SCAN gives ordered Hf0.5Zr0.5O2 (P21/c, No. 14) a magnetization M of 0.00 μB/atom.